DFT results

Ta3GaSi (space group Cmmm) by r²SCAN => G-modulus 127 GPa, Young's modulus (Y) 318 GPa
trigonal CrBiTeO6(10-12) surface (space group #163) by r²SCAN => E_surf 0.9 J/m^2
rhombohedral AlFe3C (space group #166) by r²SCAN => calculated electronic band gap 0.0 eV
orthorhombic GaCa2N (space group #63) by r²SCAN => formation energy per atom -0.8 eV per atom